crystal & system & functional & remark & result \\
\hline
Si(100)-2×1 with the dangling bond of every dimer atom saturated by one H & etch step (*Si)2(*SiH)Si(CH3) + HF(g) → (*Si)2SiF(CH3) + *SiH2 (HF breaking the Si-Si dimer bond), 1.18 nm² cell & rev-vdW-DF2//r2SCAN+rVV10 & r2SCAN+rVV10 missed its lab check on barriers & E$_{act}$ (adsorbed reactants → TS) 1.46 eV; transition-state energy relative to the separated reactants 1.28 eV; backward barrier 2.34 eV \\
α-cristobalite SiO$_2$(101) surface with 4.9 single silanols/nm² & etch step (*O)Si(CH3)3 + HF(g) → *OH + SiF(CH3)3(g) (HF breaking the last Si-O back bond), 1.63 nm² cell & r2SCAN+rVV10 & this method missed its lab check on barriers; a lower path may exist & E$_{act}$ (adsorbed reactants → TS) 1.45 eV; transition-state energy relative to the separated reactants 0.72 eV; E(TS) − E(adsorbed products) 1.46 eV \\
silicon-rich a-SiN:H ([H] = 13 at.%, cell composition Si$_{52}$N$_{56}$H$_{16}$) & reaction Si-Si + H2O → Si-OH + H-Si of one molecule with one Si-Si bond, at the bond with the lowest transition state found & r2SCAN on r2SCAN+rVV10 geometries & barely checked against measurements; the glass is a bond-switching model; probably about 0.2 eV too low, to judge by coupled cluster on molecules & activation energy E$_a$ from the lowest-energy pre-reaction state at the bond 0.85 eV \\
bare W(110) & reaction Si(nPr)Cl3 → SiC3H7* + Cl* + Cl* + Cl* (Si(nPr)Cl3 = trichloro(propyl)silane), 1.13 nm² cell & RPBE//r2SCAN+rVV10 & r2SCAN+rVV10 missed its lab check on barriers; a higher saddle may lie on the way; an approximate top, which may be no true saddle & surface reaction barrier starting from the adsorbed state 0.54 eV; transition-state energy relative to the separated reactants 1.07 eV \\
Ge(111)-H surface & reaction Si3H8(g) + H* → Si2H5* + SiH4(g) (exchange with a surface group; the molecule's Si atom gives one of its own H atoms to the leaving group, and takes the surface's) at a surface Ge atom, 1.25 nm² cell & rev-vdW-DF2//r2SCAN+rVV10 & not checked against measurements & barrier height referenced to the adsorbed state 1.57 eV; transition-state energy relative to the separated reactants 1.27 eV; reverse activation barrier measured from the adsorbed final state 1.96 eV; max(E$_j$ − E$_i$) over all states i and later states j of the reaction path, including the desorbed state 1.57 eV \\
amorphous Si3N4 with 4.3 NH2 and 4.3 NH per nm² & reaction W(CO)6 → W(CO)5* + CO, 1.16 nm² cell & ωB97M-V//r2SCAN+rVV10 & r2SCAN+rVV10 missed its lab check on barriers; its edge-sharing tetrahedra may be unusually reactive; one patch of a glass that a learned potential made; the slab has a lower form & surface reaction barrier starting from the adsorbed state 1.39 eV; transition-state energy relative to the separated reactants 0.75 eV \\
Si$_{0.5}$Ge$_{0.5}$(100)-(2×1) with its dimer atoms each bearing one H & etch step (*Si)2(*SiH)GeH + HF(g) → (*Si)2GeHF + *SiH2 (HF breaking the Ge-Si dimer bond), at a site where one Ge atom starts bonded to H at 1.54, Si at 2.40, Si at 2.41, Si at 2.44 Å, 1.22 nm² cell & ωB97M-V//r2SCAN+rVV10 & r2SCAN+rVV10 missed its lab check on barriers; one random arrangement of the alloy & E(TS) − E(adsorbed state) 1.75 eV; transition-state energy relative to the separated reactants 1.61 eV; barrier height for the reverse reaction 2.05 eV; overall barrier (largest rise from any state to a later one) 1.75 eV \\
H-passivated Si(001)-2×1, except at the reaction site, with a single Ga atom in the closest non-bonded top-layer site of the same type & reaction SiHCl3(g) → SiHCl2* + Cl* (dissociative adsorption) at the two atoms of one dimer (bare Si and bare Si), no H on Ga, 2.36 nm² cell & RPBE//r2SCAN+rVV10 & r2SCAN+rVV10 missed its lab check on barriers & barrier height referenced to the adsorbed state 0.23 eV; transition-state energy relative to the separated reactants 0.41 eV; reverse activation barrier E$_a$(rev) 1.94 eV; overall energy barrier (largest rise from any state to a later one) 0.41 eV \\
bare TiN(100) slab & reaction Ru(EtCp)(dmpd) → Ru(EtCp)* + dmpd* (Ru(EtCp)(dmpd) = (2,4-dimethylpentadienyl)(ethylcyclopentadienyl)ruthenium), 1.16 nm² cell & optB88-vdW//r2SCAN+rVV10 & r2SCAN+rVV10 missed its lab check on barriers; a higher saddle may lie on the way; crowded by its periodic images & surface reaction barrier starting from the adsorbed state 1.18 eV; transition-state energy relative to the separated reactants -0.01 eV \\
amorphous Al$_2$O$_3$ network & reaction Al-O + H2O → Al-OH + H-O of one molecule with one Al-O bond, at one 1.83 Å bond picked for a low transition state and for a low product, with the attacked Al bonded to 5 O, and the leaving O to 3 Al at angles of 118° and 148° to the bond & PBE0-D3(BJ) on r2SCAN+rVV10 geometries & barely checked against measurements; a learned potential made the glass; other bonds change too; probably about 0.2 eV too low, to judge by coupled cluster on molecules; the search is unsure in glasses with a metal & activation energy E$_a$ from the lowest-energy pre-reaction state at the bond 0.11 eV \\
amorphous HfO2 with 6.7 F per nm² & reaction SiMe3(NMe2) → SiMe3* + NMe2* (SiMe3(NMe2) = (dimethylamino)trimethylsilane), 1.19 nm² cell & rev-vdW-DF2//r2SCAN+rVV10 & r2SCAN+rVV10 missed its lab check on barriers; a lower path may exist; one patch of a glass that a learned potential made; the slab has a lower form & surface reaction barrier starting from the adsorbed state 1.46 eV; transition-state energy relative to the separated reactants 0.18 eV \\
4H-SiC (11$\bar{2}$0) surface with the remaining sites H-covered & reaction H2(g) + Cl* → H* + HCl(g) (exchange with a surface group; the two bonds swap partners) at a surface Si atom, a neighbouring C bears H, 1.07 nm² cell & r2SCAN+rVV10 & not checked against measurements & barrier height referenced to the adsorbed state 2.28 eV; transition-state energy relative to the separated reactants 2.23 eV; reverse activation barrier measured from the adsorbed final state 1.40 eV \\